{"formula": "cubic Cr20Mn3P6", "sg": "Fm-3m", "xc": "PBE", "cell volume per atom [Å³/atom]": 12.0}